Calculated properties

## anatase TiO2 [I41/amd], (110) surface, 4.0 Å film
Buckingham (force field) results
surface energy: 2.25 J/m²
lab value: TiO2 (anatase, I41/amd): mean surface energy = 0.7 J/m²

## BaSrMn₂F₁₂ [R3̄m, No. 166]
DFT (PBEsol) results
volume: 12.9 Å³ per atom

## Te₆AsP₇ [Pm, No. 6]
rev-vdW-DF2 results
density of states within about 0.4 eV of the Fermi level: 0.253 states/eV per atom
energy of mixing from Te3As4 and Te3P4 in the R-3m structure: -7.563 meV/atom

## La₄PdZn (101) surface [P4/mcc, No. 124], film 7.0 angstroms in thickness
DFT (PBEsol) results
surface energy: 0.88 J/m²

## CaSb [P63/mmc], (11-20) surface, 14.2 Å film
DFT (r2SCAN) results
remark: doubtful: the k-mesh, or the interpolation on it, may be too coarse
mean distance to the nearest neighbour: 3.142 Å
distance between the film's outermost nuclei: 12.45 Å
shortest distance between two atoms: 3.006 Å

## HfNbO₄ [P4̄2₁m, No. 113], V_Nb⁰ center, 24-atom supercell, elemental reference states
WC results
remark: doubtful: it includes the strain energy of another functional's geometry
defect formation energy: 4.46 eV

## Cu₂CdSnS₃Se [Cm, No. 8], S_Se⁰ center, 32-atom supercell, elemental reference states
DFT (r2SCAN) results
defect formation energy: -0.18 eV

## BaCuAs [P63/mmc], neutral Cu vacancy, 24-atom cell
DFT (r2SCAN) results
density of states within about 0.4 eV of the Fermi level: 0.209 states/eV per atom

## CaMgTeSO₈ [P3m1, No. 156]
DFT (r2SCAN) results
remark: doubtful: the cell and its end members may not have kept one structure
energy of mixing from CaMgS2O8 and CaMgTe2O8 in the P-3m1 structure: 56.18 meV/atom

## Nb₆FeRu [Pm3̄, No. 200]
DFT (PBEsol) results
volume: 16.2 Å³ per atom

## CoAlGe (100) surface [P4/nmm, No. 129], film 11.7 angstroms in thickness
DFT (r2SCAN) results
work function: 4.78 eV

## Ti₃Ir (010) surface [Immm, No. 71], film 6.6 angstroms in thickness
HSE03 results
density of states within about 0.2 eV of the Fermi level: 1.042 states/eV per atom

## TiAlBr₆ [R3̄, No. 148]
DFT (PBEsol) results
calculated band gap: 0.00 eV

## Ba₄CaAg (110) surface [P4/mmm, No. 123], film 8.7 angstroms in thickness
r²SCAN+SOC results
density of states within about 0.2 eV of the Fermi level: 1.384 states/eV per atom

## Ba₂BiTaO₆ [R3̄, No. 148], Ge_Ta center, 1 of 4 replaced
DFT (PBEsol) results
substitution energy: 5.82 eV

## TiSn₃S₇Se [Pm, No. 6]
rev-vdW-DF2 results
volume: 22.6 Å³ per atom

## V2Pd3 [Cmcm], (110) surface, 8.9 Å film
DFT (r2SCAN) results
mean distance to the nearest neighbour: 2.541 Å
distance between the film's outermost nuclei: 7.945 Å
shortest distance between two atoms: 2.458 Å

## Y₃GaSe₂ (010) surface [Immm, No. 71], film 11.5 angstroms in thickness
MACE-MPA-0 (machine-learned potential) results
surface energy: 0.71 J/m²

## Co₄Pd (112̄0) surface [R3̄m, No. 166], film 7.6 angstroms in thickness
HSEsol results
work function: 4.46 eV

## beta-MoGe₂ [I4/mmm, No. 139], As_Ge center, 1 of 18 replaced
DFT (r2SCAN) results
substitution energy: 0.17 eV

## Mn₃FeNi₁₂ [Cmmm, No. 65], V_Ni⁰ center (site 3 of 5), 32-atom supercell, elemental reference states
r²SCAN+rVV10 results
defect formation energy: 2.19 eV

## Au₂AgTe₄ [C2/c, No. 15], V_Ag⁰ center, supercell of 28 atoms
optPBE-vdW results
density of states within about 0.4 eV of the Fermi level: 0.470 states/eV per atom

## 15R-ZnS [R3m], Nb substituting for Zn (site 4 of 5), 20% Nb
hybrid DFT (HSE06) results
remark: doubtful: the moment doesn't fit the electron count, so bands are partly filled on this k-mesh
calculated widest gap near the Fermi level: 0.977 eV
calculated gap between filled and empty levels: 0.000 eV
net spin moment of the cell: 1.123 μB
largest spin moment on one atom: 0.669 μB
lab value: undoped ZnS (cubic, F-43m): band gap = 3.67 eV (298 K)

## BaAuSn, (11-20) film, about 12 Å thick, with Si for the outermost Sn
hybrid DFT (HSE06) results
density of states within about 0.2 eV of the Fermi level: 0.511 states/eV per atom